Task: estimate the r2SCAN+rVV10 result for Fm-3m Co(100) on Fm-3m Ir(100).
Answer: W_sep 5.08 J/m^2, shortest interatomic distance across the interface 2.35 Å and contact potential difference Φ(film) − Φ(substrate) -1.20 eV

Task: estimate the r2SCAN+rVV10 with HSE06 band edges result for a TaC(100) contact to monolayer MoS2 (remark: this method failed a lab check: a barrier's change between two contacts, against spectra).
Answer: n-type Schottky barrier height 0.215 eV and p-type Schottky barrier height 1.862 eV

Q: What does r2SCAN+rVV10 give for a Ni2B(110)/TlSe(100) junction (remark: this method failed a lab check: work of separation)?
A: The W_sep is 2.04 J/m^2.

Task: estimate the r2SCAN+rVV10 with HSE06 band edges result for monolayer PtSe2 on NiTe2 (remark: this method failed a lab check: a barrier's change between two contacts, against spectra).
Answer: n-type Schottky barrier height 0.696 eV and p-type Schottky barrier height 1.045 eV

Task: estimate the r2SCAN+rVV10 result for I41md NbP(101) on I-42d CuPN2(110).
Answer: shortest interatomic distance across the interface 2.10 Å and interface dipole barrier -0.64 eV

Q: What does r²SCAN give for the Ge(110)/CaAu5 interface?
A: The interfacial energy σ is 0.33 J/m^2.

Task: estimate the r²SCAN result for Ni3Si on Si(110), with segregated Pt.
Answer: interfacial energy σ 0.09 J/m^2

Q: What does r2SCAN+rVV10 give for a CoAl(100)/cubic GeTe(100) junction?
A: The shortest interatomic distance across the interface is 2.26 Å and the interface dipole barrier is -0.01 eV.

Q: What does r2SCAN+rVV10 give for a MoP(10-11)/VNi3(112) junction?
A: The W_sep is 4.64 J/m^2, the shortest interatomic distance across the interface is 2.28 Å and the contact potential difference Φ(film) − Φ(substrate) is -0.82 eV.

Task: estimate the r2SCAN+rVV10 with HSE06 band edges result for tetragonal HfO2(001) grown on GaP(100).
Answer: valence-band edge of the film above that of the substrate -3.58 eV and conduction-band edge of the film above that of the substrate 0.51 eV

Task: estimate the r²SCAN result for the SiGe(110)/Ca5Si3 interface.
Answer: interfacial energy σ 0.17 J/m^2

Q: What does r2SCAN+rVV10 give for a RbHoO2(0001)/K2PtCl6(111) junction?
A: The W_sep is 0.47 J/m^2, the shortest interatomic distance across the interface is 3.39 Å and the interface dipole barrier is -3.59 eV.

Task: estimate the r2SCAN+rVV10 result for a WSe2(0001)/YOF(0001) junction.
Answer: W_sep 0.28 J/m^2, shortest interatomic distance across the interface 2.98 Å and interface dipole barrier 0.07 eV

Task: estimate the r2SCAN+rVV10 result for a TeO2(100)/Cu(111) junction (remark: an idealized interface; this method failed its lab check).
Answer: high-frequency (clamped-ion) inverse interface capacitance -1.0 m²/F and added EOT (electronic response only) -0.3 Å

Q: What does r2SCAN+rVV10 with HSE06 band edges give for I-42d MgGeAs2(110) on Pnma Sr2Sn(001)?
A: The valence-band edge of the film above that of the substrate is -1.10 eV and the conduction-band edge of the film above that of the substrate is -0.11 eV.

Task: estimate the r2SCAN+rVV10 result for Sr(111) on a Ta3N5(110) substrate.
Answer: vertical distance across the interface 1.68 Å

Task: estimate the r2SCAN+rVV10 result for Rh(001) on a PdSi(111) substrate (remark: this method failed its lab check).
Answer: W_sep 4.69 J/m^2, effective work of adhesion min(W_sep, 2γ_metal) 4.69 J/m^2 and contact angle (CA) 58 °

Q: What does r2SCAN+rVV10 give for a La2Si2O7(001)/Ru(10-10) junction (remark: an idealized interface; this method failed its lab check)?
A: The relaxed-ion inverse interface capacitance is 1.9 m²/F and the relaxed-ion equivalent oxide thickness change ΔEOT is 0.7 Å.

Task: estimate the r2SCAN+rVV10 with HSE06 band edges result for BiF3(010) grown on SiC2N4(100).
Answer: valence-band edge of the film above that of the substrate -2.12 eV

Task: estimate the r2SCAN+rVV10 result for an Ir(100)/Sr2ZnN2(001) junction.
Answer: shortest interatomic distance across the interface 3.47 Å and interface dipole barrier 3.81 eV

Q: What does r2SCAN with HSE06 band edges give for the Si(111)/Mo5Si3 interface, with segregated Hf (remark: this method failed its lab check)?
A: The n-type Schottky barrier height is 0.42 eV and the p-type Schottky barrier height is 0.70 eV.

Task: estimate the r2SCAN+rVV10 with HSE06 band edges result for F-43m CuI(110) on F-43m InAs(110) (remark: not checked against measurements).
Answer: valence-band edge of the film above that of the substrate -0.26 eV and conduction-band edge of the film above that of the substrate 2.01 eV

Q: What does r²SCAN give for Si→Te substitution at the NiSi(010)/Si(001) junction interface (1.69 × 10¹⁴ atoms per square centimeter) (remark: a nearly equal site gives another shift; a lone dopant may differ; an idealized interface; this method failed its lab check)?
A: The electron Schottky barrier height is 0.24 eV and the barrier height for hole injection from the contact is 0.54 eV.

Q: What does r²SCAN give for the GaN(0001)/Y interface?
A: The interfacial energy σ is -3.15 J/m^2.

Task: estimate the r2SCAN+rVV10 with HSE06 band edges result for P42/nmc ZrO2(101) on P3221 CaIr2P2(10-10).
Answer: valence-band edge of the film above that of the substrate -4.42 eV and conduction-band edge of the film above that of the substrate 0.60 eV

Task: estimate the dielectric-dependent PBE0 result for the a-Zr0.8Si0.2O2/GaN insulator-semiconductor interface (remark: a learned potential made the glass).
Answer: computed Eg of the dielectric 6.102 eV

Task: estimate the r2SCAN+rVV10 result for a Mg(OH)2(0001)/Ni(111) junction (remark: this method missed its lab check).
Answer: out-of-plane optical permittivity ε∞,⊥ of the film 2.55

Task: estimate the r2SCAN+rVV10 with HSE06 band edges result for HfSiO4(101) grown on YBO3(100).
Answer: valence-band edge of the film above that of the substrate -0.20 eV and conduction-band edge of the film above that of the substrate -0.03 eV

As measured, Co on Ge has a Schottky barrier for electrons of 0.5 eV (300 K, n-type).
Task: estimate the r2SCAN with HSE06 band edges result for the Ge(001)/Co interface.
Answer: n-type Schottky barrier height 0.53 eV and p-type Schottky barrier height 0.13 eV

Q: What does r2SCAN+rVV10 give for P3121 GeO2(10-10) on Fm-3m Pd(111) (remark: an idealized interface; this method failed its lab check)?
A: The relaxed-ion inverse interface capacitance is -1.1 m²/F and the relaxed-ion equivalent oxide thickness change ΔEOT is -0.4 Å.

Q: What does r2SCAN+rVV10 with HSE06 band edges give for P63/mmc GaS(0001) on P-3m1 CaZn2As2(0001)?
A: The valence-band edge of the film above that of the substrate is -1.85 eV and the conduction-band edge of the film above that of the substrate is -0.79 eV.

Task: estimate the r2SCAN+rVV10 result for a hexagonal CdSe(11-20)/Ba2HfS4(110) junction.
Answer: W_sep 0.47 J/m^2, shortest interatomic distance across the interface 2.68 Å and interface dipole barrier 1.08 eV